Computed values

detailed balance with unit sticking on RPBE//rev-vdW-DF2 gives Al(C$_{2}$H$_{5}$)$_{2}$Cl(ads) on Ni$_{2}$Al$_{3}$(10$\bar{1}$1) with Al termination (remark: the same calculation in rev-vdW-DF2 missed its lab check on binding energies) a log10(k$_{des}$/s⁻¹) at 200 °C of 8.3, a log10(k$_{des}$/s⁻¹) at 300 °C of 9.8 and a log10(k$_{des}$/s⁻¹) at 400 °C of 10.9.